When the gas-phase reaction VOF3 → VOF2 + F is calculated with PBE0-D3(BJ), the interatomic distance from vanadium to the fluorine atom of the leaving ligand in the reactant is 1.713 Å, the total Wiberg-Mayer bond order to the leaving ligand is 0.83, the inverse compliance constant of the breaking bond is 501 N/m, the q$_{Bader}$(leaving ligand) in the reactant is -0.58 e and the electronic dissociation energy to unrelaxed fragments is 501 kJ mol⁻¹.